DFT results

r2SCAN predicts that Al self-diffusion along the Σ7 (321)[-111] symmetric tilt grain boundary in fcc Al (remark: this method missed its lab check) has a vacancy formation energy of Al of 0.35 eV and an Al self-interstitial formation energy of 0.42 eV.